formula, case, functional, remark, shortest distance from the molecule's Mo to an inhibitor's H [Å], height of the precursor's Mo above the undisturbed layer's top heavy atom [Å], net Bader charge of the adsorbed molecule [e]
amorphous HfO2 with 6.7 OH per nm², "MoO2Cl2 adsorbed on a full inhibitor layer of ethanol (bound by EtOH + OH* → C2H5O* + H2O; 5.9 per nm²), 1.19 nm² cell", r2SCAN+rVV10, one patch of a glass that a learned potential made, 2.87, -0.6, -0.02
clean molybdenum (110) surface, "MoO2Cl2 adsorbed on a full inhibitor layer of methanethiol (bound by MeSH → CH3S* + ½ H2; 7.8 per nm²), 1.54 nm² cell", r2SCAN+rVV10, "the adsorbed precursor is ionized, so this holds only at about one per cell", 2.99, 2.9, -0.69
clean ruthenium (0001) surface, "MoO2Cl2 adsorbed on a full inhibitor layer of 3-hexyne (bound by hexyne → C6H9* + ½ H2; 3.2 per nm²), less one molecule per cell,, 1.57 nm² cell", r2SCAN+rVV10, -, 3.16, 2.1, -0.33